{"compound": "HfZr3O", "space_group": "Pm-3m", "method": "MACE-MPA-0 (machine-learned potential)", "shear modulus (Hill average) [GPa]": 52.64, "Young's modulus (Hill average) [GPa]": 138.4, "elastic constant C11 [GPa]": 164.7, "elastic constant C12 [GPa]": 104.8, "elastic constant C44 [GPa]": 76.80, "Poisson's ratio (Hill average)": 0.315}
{"compound": "InAl2Ga3Se5S", "space_group": "Cm, #8", "method": "PET-OMAD-S+D3(BJ) (machine-learned potential)", "shear modulus (Hill average) [GPa]": 21.51, "Young's modulus (Hill average) [GPa]": 54.17, "highest zone-centre vibration of the computed cell [cm⁻¹]": 391.3, "energy of mixing from InGa5Se5S and InAl5Se5S in the Cm structure [meV/atom]": -6.848, "Poisson's ratio (Hill average)": 0.260}
{"compound": "Pt3Ni7", "space_group": "C2/m", "method": "MEAM (force field)", "shear modulus (Hill average) [GPa]": 83.18, "Young's modulus (Hill average) [GPa]": 220.6, "Poisson's ratio (Hill average)": 0.326, "longitudinal speed of sound in a polycrystal [km/s]": 4.872, "transverse speed of sound in a polycrystal [km/s]": 2.477, "elastic Debye temperature [K]": 359.0}
{"compound": "MgPo", "space_group": "F-43m, #216", "method": "PET-MAD-S 1.6 (machine-learned potential)", "shear modulus (Hill average) [GPa]": 11.36, "Young's modulus (Hill average) [GPa]": 30.36, "elastic constant C11 [GPa]": 40.48, "elastic constant C12 [GPa]": 26.19, "elastic constant C44 [GPa]": 15.49, "Poisson's ratio (Hill average)": 0.337}
{"compound": "SrCa3Pt2Pd", "space_group": "R3m, #160", "method": "PET-OMat-S (machine-learned potential)", "shear modulus (Hill average) [GPa]": 20.05, "Young's modulus (Hill average) [GPa]": 52.77, "highest zone-centre vibration of the computed cell [cm⁻¹]": 203.8, "energy of mixing from Ca4Pt2Pd and Sr4Pt2Pd in the R-3m structure [meV/atom]": 2.381, "Poisson's ratio (Hill average)": 0.316, "longitudinal speed of sound in a polycrystal [km/s]": 3.378}
{"compound": "Cs3Rb2CuSb2", "space_group": "R-3m, #166", "method": "BLYP", "shear modulus (Hill average) [GPa]": 5.52, "Young's modulus (Hill average) [GPa]": 14.44, "elastic constant C11 [GPa]": 23.22, "elastic constant C12 [GPa]": 10.56, "elastic constant C13 [GPa]": 4.40, "elastic constant C33 [GPa]": 27.37}
{"compound": "Zr2ScRhCu2Al3", "space_group": "Amm2, #38", "method": "MACE-MPA-0 (machine-learned potential)", "shear modulus (Hill average) [GPa]": 47.18, "Young's modulus (Hill average) [GPa]": 122.7, "highest zone-centre vibration of the computed cell [cm⁻¹]": 296.7, "Poisson's ratio (Hill average)": 0.300, "longitudinal speed of sound in a polycrystal [km/s]": 5.343, "transverse speed of sound in a polycrystal [km/s]": 2.855}
{"compound": "VWGeSi3", "space_group": "P4mm, #99", "method": "MACE-MPA-0 (machine-learned potential)", "shear modulus (Hill average) [GPa]": 140.3, "Young's modulus (Hill average) [GPa]": 344.2, "elastic constant C11 [GPa]": 351.6, "elastic constant C12 [GPa]": 143.1, "elastic constant C13 [GPa]": 113.8, "elastic constant C33 [GPa]": 447.9}
{"compound": "RbClF", "space_group": "I4/mmm", "method": "vdW-DF-cx", "shear modulus (Hill average) [GPa]": 11.23, "Young's modulus (Hill average) [GPa]": 29.30, "elastic constant C11 [GPa]": 38.88, "elastic constant C12 [GPa]": 19.39, "elastic constant C13 [GPa]": 10.05}
{"compound": "Ga2SSe2", "space_group": "Cm, #8", "method": "r²SCAN", "shear modulus (Hill average) [GPa]": 23.18, "Young's modulus (Hill average) [GPa]": 56.76, "Poisson's ratio (Hill average)": 0.224, "longitudinal speed of sound in a polycrystal [km/s]": 3.803, "transverse speed of sound in a polycrystal [km/s]": 2.268, "elastic Debye temperature [K]": 258.1}
{"compound": "Cd4ZnSe2Te3", "space_group": "Imm2, #44", "method": "Stillinger-Weber (force field)", "shear modulus (Hill average) [GPa]": 23.19, "Young's modulus (Hill average) [GPa]": 59.97, "Poisson's ratio (Hill average)": 0.293, "longitudinal speed of sound in a polycrystal [km/s]": 3.696, "transverse speed of sound in a polycrystal [km/s]": 2.000, "elastic Debye temperature [K]": 213.3}
{"compound": "PdSiGe2P2", "space_group": "P1, #1", "method": "PET-MAD-S 1.6 (machine-learned potential)", "shear modulus (Hill average) [GPa]": 54.86, "Young's modulus (Hill average) [GPa]": 138.1, "highest zone-centre vibration of the computed cell [cm⁻¹]": 433.0, "energy of mixing from PdSi3P2 and PdGe3P2 in the P1 structure [meV/atom]": 13.53, "Poisson's ratio (Hill average)": 0.258, "longitudinal speed of sound in a polycrystal [km/s]": 5.692}